Si (No. 227), Sn_Si at the vacancy-type Frank partial, Burgers vector 1/3⟨111⟩, line along ⟨110⟩, fault plane (111), core structure: 5/7 ring, with every atom fourfold, one defect per 15.4 Å of line; r²SCAN (remark: this method missed its lab check); binding energy to the dislocation (positive = attractive) at a Fermi level 0.15 eV above the VBM 0.69 eV; binding energy to the dislocation (positive = attractive) at a Fermi level 0.54 eV above the VBM 0.69 eV
Ta (Im-3m), Nb on Ta's site at the 1/2⟨111⟩ screw dislocation, Burgers vector 1/2⟨111⟩, line along ⟨111⟩, one defect per 8.5 Å of line; RPBE on PBEsol geometries (remark: the same calculation in r2SCAN missed its lab check; only the best place tried, as it's hardly bound or is repelled); binding energy to the dislocation (positive = attractive) 0.01 eV
SiC (No. 186), W_Si at the Si core of the vacancy-type Frank partial dislocation, 4H polytype, b = 1/4[0001], u = ⟨11-20⟩, stacking-fault plane (0001), lowest-energy core model found, linear defect density 1 per 12.3 Å; r²SCAN (remark: this method missed its lab check in Si); binding energy to the dislocation (positive = attractive) at a Fermi level 0.57 eV above the VBM 1.34 eV; binding energy to the dislocation (positive = attractive) at a Fermi level 1.74 eV above the VBM 2.06 eV
gallium arsenide (GaAs) (No. 216), As-site O at the Ga core of the vacancy-type Frank partial dislocation, b = 1/3⟨111⟩, line direction ⟨110⟩, stacking fault on (111), lowest-energy core structure found, one defect per 16.0 Å of dislocation line; HSE06 on r²SCAN geometries (remark: the same calculation in r2SCAN missed its lab check in Si; includes the potential of a charged line, which depends on the cell); binding energy to the dislocation in charge state +1 (positive = attractive) 0.95 eV; binding energy to the dislocation in charge state -1 (positive = attractive) 1.50 eV